{"compound": "L12 TiPt3", "method": "PBEsol", "average DOS within approximately ±0.4 eV of the Fermi level [states/eV per atom]": 0.735}
{"compound": "Ti2C (titanium carbide)", "space_group": "I4_1/amd, #141", "method": "HISS", "average DOS within approximately ±0.4 eV of the Fermi level [states/eV per atom]": 0.355}
{"compound": "TiNbMo2Al12", "space_group": "I4/mmm", "system": "neutral Al vacancy (next to 8 Al and 4 Mo), 32-atom cell", "method": "HSE06", "average DOS within approximately ±0.4 eV of the Fermi level [states/eV per atom]": 0.184}
{"compound": "TiNbZn4 intermetallic", "space_group": "F-43m, #216", "system": "V_{Nb}× center, 24-atom simulation cell", "method": "r2SCAN+SOC", "average DOS within approximately ±0.4 eV of the Fermi level [states/eV per atom]": 0.743}
{"compound": "TiVMoCo intermetallic", "space_group": "F-43m, #216", "system": "Vac_{Ti}× center, 32-atom simulation cell", "method": "TM", "average DOS within approximately ±0.4 eV of the Fermi level [states/eV per atom]": 0.789}
{"compound": "Ca5Ge3 (calcium germanide)", "space_group": "I4/mcm, #140", "system": "He_{i}× center, 32-atom simulation cell", "method": "LDA", "remark": "doubtful: the average over energy may be far from the value at the Fermi level itself, and can even change the other way", "average DOS within approximately ±0.4 eV of the Fermi level [states/eV per atom]": 0.469}
{"compound": "Co3Si (cobalt silicide)", "space_group": "P6_3/mmc, #194", "system": "Mg_{Co} center, 1 out of 18", "method": "HSE12", "average DOS within approximately ±0.4 eV of the Fermi level [states/eV per atom]": 0.272}
{"compound": "IrAl3 intermetallic", "space_group": "P6_3/mmc, #194", "system": "Mo_{Ir} center, Mo doping level: 25%", "method": "HISS+SOC", "average DOS within approximately ±0.4 eV of the Fermi level [states/eV per atom]": 0.169}
{"compound": "Ti6GaC (titanium gallium carbide)", "space_group": "R-3, #148", "system": "N_{C} center, 1 out of 4", "method": "r2SCAN", "average DOS within approximately ±0.4 eV of the Fermi level [states/eV per atom]": 0.906}
{"compound": "Ti2PdSi2 (titanium palladium silicide)", "space_group": "P4/mbm, #127", "system": "Si_{Ti}× center, 30-atom simulation cell", "method": "OFR2", "average DOS within approximately ±0.4 eV of the Fermi level [states/eV per atom]": 0.594}
{"compound": "IrNi2 intermetallic", "space_group": "I4/mmm, #139", "system": "Pt_{Ni} center, 1 out of 18", "method": "r2SCAN", "average DOS within approximately ±0.4 eV of the Fermi level [states/eV per atom]": 1.547}
{"compound": "TiWPt2Si4", "space_group": "P4/mmm", "method": "HISS", "average DOS within approximately ±0.4 eV of the Fermi level [states/eV per atom]": 0.340}
{"compound": "Ba8Pt5", "space_group": "Amm2", "method": "r2SCAN", "average DOS within approximately ±0.4 eV of the Fermi level [states/eV per atom]": 0.603}
{"compound": "Ir3Ni intermetallic", "space_group": "P4/mmm, #123", "method": "HSE12", "average DOS within approximately ±0.4 eV of the Fermi level [states/eV per atom]": 0.583}
{"compound": "BaPt2Zn2 intermetallic", "space_group": "I4/mmm, #139", "system": "H_{i}× center, 25-atom simulation cell", "method": "HSE03", "average DOS within approximately ±0.4 eV of the Fermi level [states/eV per atom]": 0.296}
{"compound": "Hf2Mn3Ga", "space_group": "R-3m", "system": "Sc substituting for Hf, 1 in 8", "method": "HSE12s", "average DOS within approximately ±0.4 eV of the Fermi level [states/eV per atom]": 0.515}
{"compound": "HfNbTi3C5 (hafnium niobium titanium carbide)", "space_group": "R3m, #160", "method": "SG4", "average DOS within approximately ±0.4 eV of the Fermi level [states/eV per atom]": 0.227}
{"compound": "Pt3Cu2Al10", "space_group": "C2/m", "system": "neutral Pt-on-Al antisite (site 1 of 5), 45-atom cell", "method": "SOGGA", "average DOS within approximately ±0.4 eV of the Fermi level [states/eV per atom]": 0.372}
{"compound": "MgLa2Zn4Si3 (magnesium lanthanum zinc silicide)", "space_group": "C222, #21", "system": "Al_{Zn} center (site 1 of 3), 1 out of 12", "method": "mTASK", "average DOS within approximately ±0.4 eV of the Fermi level [states/eV per atom]": 0.305}
{"compound": "AuAg2Sn intermetallic", "space_group": "P4/mmm, #123", "method": "HSE06", "average DOS within approximately ±0.4 eV of the Fermi level [states/eV per atom]": 0.257}
{"compound": "Sr2Au2Al intermetallic", "space_group": "C2/m, #12", "system": "V_{Al}× center, 30-atom simulation cell", "method": "r2SCAN", "average DOS within approximately ±0.4 eV of the Fermi level [states/eV per atom]": 0.593}
{"compound": "CaSi3 (calcium silicide)", "space_group": "I4/mmm, #139", "method": "LDA", "average DOS within approximately ±0.4 eV of the Fermi level [states/eV per atom]": 0.338}
{"compound": "Pd6SnTe2", "space_group": "P31m", "system": "Se substituting for Te, 1 in 12", "method": "PBEsol", "average DOS within approximately ±0.4 eV of the Fermi level [states/eV per atom]": 0.435}
{"compound": "RbUCuS3 (rubidium uranium copper sulfide)", "space_group": "Cmcm, #63", "method": "PBEsol", "average DOS within approximately ±0.4 eV of the Fermi level [states/eV per atom]": 0.957, "degree of spin polarisation around EF [%]": 97.04, "largest local spin magnetic moment μ_spin [Bohr magnetons]": 1.768}
{"compound": "Ti4C3Sb", "space_group": "P6_3/mmc, #194", "system": "N_{C} center (site 2 of 2), N doping level: 16.7%", "method": "r2SCAN", "average DOS within approximately ±0.4 eV of the Fermi level [states/eV per atom]": 0.459}
{"compound": "Ge7C", "space_group": "P-43m", "method": "PBEsol", "average DOS within approximately ±0.4 eV of the Fermi level [states/eV per atom]": 0.129, "VRH shear modulus G [GPa]": 49.88, "isotropic Young's modulus in the Voigt–Reuss–Hill (VRH) scheme [GPa]": 124.8, "highest Γ-point phonon frequency of the simulation cell [cm-1]": 504.3, "mixing energy relative to C and Ge in the Fd-3m structure [meV atom⁻¹]": 301.1, "isotropic Poisson ratio (VRH)": 0.251}
{"compound": "RhCo3Al4 intermetallic", "space_group": "P4/mmm, #123", "method": "PBEsol+SOC", "average DOS within approximately ±0.4 eV of the Fermi level [states/eV per atom]": 0.456}
{"compound": "Au4In5Sn3 intermetallic", "space_group": "I-42m, #121", "system": "Hg_{In} center (site 3 of 3), Hg doping level: 10%", "method": "HSE06", "average DOS within approximately ±0.4 eV of the Fermi level [states/eV per atom]": 0.287}
{"compound": "Mg2NiGa8 intermetallic", "space_group": "Cmmm, #65", "system": "Pb_{Ga} center (site 2 of 3), 1 out of 24", "method": "N12", "average DOS within approximately ±0.4 eV of the Fermi level [states/eV per atom]": 0.377}
{"compound": "CoNi5Cu4 intermetallic", "space_group": "P4/mmm, #123", "method": "OFR2", "average DOS within approximately ±0.4 eV of the Fermi level [states/eV per atom]": 1.224, "degree of spin polarisation around EF [%]": -24.25, "largest local spin magnetic moment μ_spin [Bohr magnetons]": 1.747}
{"compound": "TaRuRh2 intermetallic", "space_group": "P4/mmm, #123", "system": "Pt_{Ru} center, 1 out of 8", "method": "PBEsol", "average DOS within approximately ±0.4 eV of the Fermi level [states/eV per atom]": 0.723}
{"compound": "TaIr2Cu intermetallic", "space_group": "I4/mmm, #139", "system": "Ru_{Ir} center, 1 out of 16", "method": "PBEsol", "average DOS within approximately ±0.4 eV of the Fermi level [states/eV per atom]": 0.623}